A Zn atom (bonded to 4 O; 3.93 Å from the defect) at interstitial H (charge +1; as a hydroxyl; nearest metals Ga at 2.3 Å, Zn at 2.6 Å, Zn at 2.6 Å, Ga at 3.0 Å and Zn at 3.3 Å) in a-GaZnO (Ga:Zn = 2:1) was studied in LAK on r²SCAN geometries (remark: such values missed their lab check; a learned potential made the glass), where its quadrupole coupling C_Q of ⁶⁷Zn equals 24.7 MHz.
An O atom (neighbours In at 2.03 Å (which has 4 O), In at 2.13 Å (6 O), In at 2.15 Å (5 O)) in In2O3 in the amorphous state (defect-free, melt-quenched sample 7, broadened by 1 eV, energy scale aligned to the experimental peak of ZnO) was studied in r²SCAN with a full core hole (remark: such values missed their lab check; a learned potential made the glass), where its onset of the O K-edge absorption (where the cross-section reaches 0.25 Mb) equals 530.78 eV, its centroid of the O K-edge absorption (over 528 to 548 eV) equals 538.26 eV, its peak energy of the O K-edge absorption (1st of 3 peaks) equals 533.0 eV, its peak energy of the O K-edge absorption (2nd of 3 peaks) equals 539.4 eV and its peak energy of the O K-edge absorption (3rd of 3 peaks) equals 546.1 eV.
the gas-phase protolysis SiH(CH3)3 + HBr → SiHBr(CH3)2 + CH4 was studied in ωB97X-D3(BJ), where its reaction entropy at 298 K and 1 bar equals 3.2 J/(mol K) and its zero-point contribution to the reaction enthalpy equals 8.8 kJ/mol.
Within HISS, Si_i in silicon (Si) (total magnetic moment 0 μB for q = +2 and 1 μB for q = +1) (remark: one charge is never the lowest (negative U); this method missed its lab check) is found to have a transition level above valence band (+2/+1) of 0.84 eV and a transition level below conduction band (+2/+1) of 0.58 eV.
The reaction OH* + NH3 → NH2* + H2O (surface group's replacement) on wurtzite ZnO(0001) with a bridging hydroxyl coverage of 5.6 OH/nm² (1.08 nm² simulation cell) was studied in RPBE//r²SCAN+rVV10 (remark: not checked against measurements; the polar slab has an unscreened field; the product isn't quite the equation's), where its activation barrier (from the adsorbed state) equals 0.42 eV, its transition-state energy (relative to the separated reactants) equals -0.29 eV, its reverse barrier (from the adsorbed products) equals 0.00 eV and its overall barrier (largest rise from any state to a later one, desorption included) equals 1.07 eV.
The band of the twist of CH2 bonded to C and N (mixed with the wag of CH2 bonded to C and N; the higher in wavenumber of 2 such; one mode per cell) at the reacting site before the step O-SiH2(NEt2)* + H2O → O-SiH2(OH)* + HNEt2 (earlier: SiH2(NEt2)2 binds at O-H and loses NEt2 as HNEt2) on amorphous InGaZnO4 with 6.9 OH/nm² (slab model with a cell area of 1.2 nm²) was studied in PBEsol (remark: not checked against measurements; one small patch, and a learned potential made the glass; rough, from few k-points), where its infrared intensity (per cell, summed over both in-plane directions) equals 0.4 km/mol.
an isolated Co adatom on a pseudomorphic Ru monolayer on Mo(110) was studied in r²SCAN+rVV10 (remark: this method missed its lab check on metal adatoms; the adatom is partly embedded, or the surface buckles under it; probably depends on the cell's size; the added element's arrangement is assumed), where its adsorption energy from the free atom (negative if bound) equals -4.163 eV.
A C atom (in C5MoO5; bonded to O and Mo, and to Cu of the surface; one of 4 alike) of reacted Mo(CO)6 (split into C5MoO5 (on Cu) and CO (on Cu)) on bare Cu(100) slab (surface coverage 0.99 nm⁻²) was studied in RPBE ΔSCF on r²SCAN+rVV10 geometries (remark: its lab check passed, but had no case like this; other products may be lower), where its core-level C 1s binding energy (from the Fermi level, calibrated to one measured line) equals 285.83 eV.
Within optB88-vdW//rev-vdW-DF2, the reaction Ti(N(CH3)2)3(Cp)* → Ti(N(CH3)2)2(Cp)* + N(CH3)2* on Si-terminated C54-TiSi2(111) precovered with 4.4 I per nm² (periodic surface cell of 1.82 square nanometres) (remark: the same calculation in rev-vdW-DF2 missed its lab check on clean surfaces' barriers; the layer rearranges into a higher form than its reference, and a lower one may exist; it binds differently on the clean surface) is found to have an energy of the transition state less that on the clean surface, both relative to the gas of 0.67 eV.
Vacancy-assisted Ge migration in trimolybdenum silicide (Mo3Si) (space group Pm-3n) (substitutional on the Mo site, paired with V_Mo) was studied in optB86b-vdW on r²SCAN geometries (remark: the same calculation in r2SCAN missed its lab check; an upper bound), where its activation energy of diffusion at a fixed vacancy concentration equals 1.53 eV.
the first transition state in the aqueous oxidation of the Si-H bond of SiH(SiH3)2-H (a cluster model of silicon) by H2O2 (4 further explicit waters, etchant at 1 mol/L, multistep oxidation; at this point: Si-O forms and 2 H transfers) was studied in ωB97M-V/SMD//B3LYP-D4, where its Si-H Wiberg bond order (bond to the leaving group) equals 0.90, its intrinsic atomic orbital charge on the central Si equals 0.34 e, its intrinsic atomic orbital charge on the leaving H equals -0.15 e and its Si-O Wiberg bond order (forming bond) equals 0.26.
gaseous Hf(OMe)4(AsH3) (name: (arsine)tetramethoxohafnium) was studied in binary-encounter-Bethe (BEB) theory on G0W0 levels//ωB97X-D3(BJ) (remark: not checked against measurements), where its total electron-impact ionization cross section at 10 eV equals 0.101 Å², its total electron-impact ionization cross section at 12 eV equals 1.46 Å², its total electron-impact ionization cross section at 15 eV equals 4.30 Å², its total electron-impact ionization cross section at 20 eV equals 11.0 Å², its total electron-impact ionization cross section at 30 eV equals 20.3 Å² and its total electron-impact ionization cross section at 50 eV equals 28.0 Å².
Within r²SCAN ΔSCF on r²SCAN+rVV10 geometries, a Ti atom (in I3Ti; bonded to 3 I, and to 2 O of the surface) of reacted TiI4 (split into I3Ti (on Hf and O) and I (on Hf)) on pristine monoclinic HfO2(-111) (surface coverage 0.76 nm⁻²) (remark: not checked against measurements; other products may be lower; less sure for a transition metal in a compound) is found to have an initial-state part of the Ti 2p3/2 shift (relative to Ti bonded to 4 I in gaseous titanium tetraiodide) of -0.02 eV.
Within LDA on r²SCAN+rVV10 geometries, a shorted capacitor of polar (Pca21) HfO2 (001) between W(110) electrodes (8 cation planes thick, bcc W strained to fit the film, abrupt single-domain model, polarization counted from cubic fluorite, with 1 O removed for each outermost cation at its top interface, polarized toward the top interface) (remark: not checked against measurements) is found to have a shift of the top interface's electron barrier from the stoichiometric interface's of -1.43 eV.
The H_i-Sr_Hf complex in ordered Hf0.5Zr0.5O2 (space group Pc) (polar orthorhombic phase, Hf and Zr in alternate (001) planes, charge 0, spin 1/2, about C1 symmetry, nucleus: Zr with 7 O at 2.02 to 2.31 Å, 2.1 Å from the atom with the most spin) was studied in HSE06 (remark: this charge is never the stable one; the isotropic part is numerically unsure by about 3 MHz; the isotropic part lacks core polarization), where its isotropic ⁹¹Zr hyperfine coupling a equals 15.6 MHz.
an isolated Pd adatom on clean β-Si3N4(0001) (adsorbed without reacting with the surface) was studied in HSE06+D3(BJ)//r²SCAN+rVV10 (remark: the same calculation in r2SCAN+rVV10 missed its lab check; the surface is metastable, as it has a lower form), where its binding energy against the free atom (positive if bound) equals 3.76 eV.